Computed values

ScBi3Fe2O9 (C2/m) by GGA-PBEsol → unit-cell edge length a 16.30 angstrom, unit-cell parameter b 5.476 angstrom, unit-cell edge length c 4.019 angstrom, density 8.590 g/cc, avg. NN distance r_NN 2.023 angstrom, interaxial angle β in the conventional cell 91.55 degrees
Sc3TiN2 (P63/mmc), 6 GPa by r²SCAN → unit-cell edge length a 3.116 angstrom, unit-cell edge length c 20.31 angstrom, density 4.098 g/cc, avg. NN distance r_NN 2.344 angstrom
PbGeAs2 (I-42d) by r²SCAN → unit-cell edge length a 6.997 angstrom, unit-cell edge length c 8.677 angstrom, density 6.718 g/cc, avg. NN distance r_NN 2.577 angstrom, shortest Ge nearest-neighbour distance 2.430 angstrom, d_max from Ge to its first coordination shell 2.430 angstrom
Tl3V2CrO6 (C2/m) by PBE+U → unit-cell edge length a 15.78 angstrom, unit-cell parameter b 3.176 angstrom, unit-cell edge length c 8.481 angstrom, interaxial angle β in the conventional cell 118.0 degrees